| compound | space group | case | functional | remark | Seebeck coefficient at 600 K (doping 1e+18 per cm³) [μV/K] | Seebeck coefficient at 600 K (doping 1e+19 per cm³) [μV/K] | Seebeck coefficient at 600 K (doping 1e+20 per cm³) [μV/K] | Seebeck coefficient at 600 K (doping 1e+21 per cm³) [μV/K] |
|---|---|---|---|---|---|---|---|---|
| LiN3 | C2/m | holes | HSE06 with spin–orbit coupling | - | 742 | 544 | 348 | 175 |
| MgHgSn2As4 | I-4 | holes | HSE06 with spin–orbit coupling | - | 463 | 367 | 190 | 80 |
| Ga4TiO8 | C2/m | holes | HSE06 with spin–orbit coupling | The holes are so heavy that they may hop rather than move in bands, which the calculation assumes | 818 | 620 | 422 | 235 |
| monoclinic HgAg₂SiSe₃S | #8 | free holes | HSE06 with spin–orbit coupling | - | 635 | 438 | 251 | 106 |
| orthorhombic Cu₂CaO₄ | #53 | free holes | r²SCAN with spin–orbit coupling | The undoped crystal's own electrons and holes change the coefficient by 10 μV/K or more up to 10¹⁹ per cm³ at 900 K, and the second set's often at heavier doping and lower temperature too. Those values, of which some even have their sign reversed, hang on the gap, and on giving electrons and holes the same relaxation time. r2SCAN usually makes a gap too narrow. HSE06 gives these bands a gap of 2.52 eV | 805 | 608 | 410 | 219 |
| monoclinic HfLa₂O₅ | #15 | n-type carriers | r²SCAN with spin–orbit coupling | - | -574 | -377 | -190 | -57 |
| CuMg2GaS4 | I-42m | holes | HSE06 with spin–orbit coupling | - | 782 | 584 | 388 | 206 |
| tetragonal In₂AsP | #122 | free holes | r²SCAN with spin–orbit coupling | The undoped crystal's own electrons and holes change the coefficient by 10 μV/K or more up to 10¹⁸ per cm³ at 600 K and up to 10¹⁹ at 900 K, and the second set's often at heavier doping and lower temperature too. Those values hang on the gap, and on giving electrons and holes the same relaxation time. r2SCAN usually makes a gap too narrow. HSE06 gives these bands a gap of 0.88 eV | 574 | 391 | 212 | 85 |